Hg8Zn3TiTe12 [P1], (011) surface
functional: r2SCAN+rVV10
E_surf: 0.3 J/m^2

W3Al4Ge2 [C2]
functional: r2SCAN meta-GGA
remark: 30% if the elements aren't told apart
percentage of total facet area from the dominant form in the equilibrium morphology: 18 %

Y6Bi5Te [C2/m]
functional: r2SCAN+rVV10
magnetic moment: 0.0 μ_B/atom

K4Fe4(PO4)5 [Cc]
functional: r2SCAN+U
magnetic moment: 0.0 μ_B/atom

12R-Rb2LiFeF6 [R-3m], (01-12) surface
functional: r2SCAN+U
ionisation energy: 6.2 eV

L10 CuAu [P4/mmm], (101) surface plane
functional: r2SCAN meta-GGA
remark: on (101), next to Au and Cu
DFT-r2SCAN energy of side-by-side NH3 dissociation products: 0.72 eV

double perovskite Ca2ZnWO6, (010) surface plane
functional: r2SCAN meta-GGA
E_surf: 1.0 J/m^2

double perovskite Ba2YSbO6 [Fm-3m], (100) surface plane
functional: r2SCAN meta-GGA
E_surf: 1.2 J/m^2

Tc2Ge [I4/mmm], (103) surface plane
functional: r2SCAN meta-GGA
work function Φ: 4.8 eV

Ca3Al3N5 [P-1]
functional: G0W0 from r2SCAN
calculated min. direct gap (G0W0, incl. SOC): 4.41 eV
smallest vertical gap minus band gap by single-shot GW including spin-orbit effects: 0.11 eV

Cu9Ta16O48 [Fmmm]
functional: r2SCAN meta-GGA
remark: the magnetic order is undecided
magnetic moment: 0.1 μ_B/atom

Zr20Ru4Sb8F [Cm], spin-unpolarized
functional: r2SCAN meta-GGA
calculated energy gap: 0.0 eV

Ca5Zn6 [Cmmm]
functional: r2SCAN meta-GGA
atomic volume: 25 Å³/atom

AgZnGaSe3 [Cc]
functional: r2SCAN meta-GGA
calculated energy gap: 0.9 eV

LuAlO3 [Pnma]
functional: PBE0
E_form: -3.5 eV per atom

post-perovskite CaPtO3
functional: the study of doping limits (r2SCAN, against HSE06's band edges)
n-type dopability limit below the conduction-band minimum (CBM): 0.51 eV
p-type Fermi level limit above Ev: -0.78 eV

MgIn2GeN4 [Pc]
functional: r2SCAN+rVV10
ρ: 5.91 g cm⁻³
formation energy ΔEcp relative to the most competing phases: 11 meV/atom
cohesive energy per atom: 4.25 eV per atom

Ta5N6 [P63/mcm], dilute solid solution of yttrium
functional: r2SCAN meta-GGA
solution energy of Y relative to its pure element: -3.04 eV
yttrium solution energy E_sol at saturation: 0.46 eV
ΔV per Y atom: 6.3 Å3

Ta3AlB8 [P6/mmm]
functional: r2SCAN meta-GGA
E_form: -0.5 eV per atom

Zr2TiN2 [C2/m], Cl interstitial
functional: r2SCAN meta-GGA
remark: with one N atom pushed out of its site
relaxation volume of one Cl interstitial: 11.6 Å3

Ta7Mo5 [P4/mmm], (112) surface plane
functional: r2SCAN meta-GGA
E_surf: 3.0 J/m^2

CdZn7Se8 [F-43m]
functional: a fit to the RPA's screening (on r2SCAN's bands)
inverse screening length: 1.21 Å⁻¹

yttrium heptatantalate (YTa7O19) [P-6c2]
functional: the study of doping limits (r2SCAN, against HSE06's band edges)
n-type dopability limit below the conduction-band minimum (CBM): 0.21 eV
p-type Fermi level limit above Ev: 1.85 eV

LaAuTe2 [Pbcm]
functional: r2SCAN meta-GGA
atomic volume: 30 Å³/atom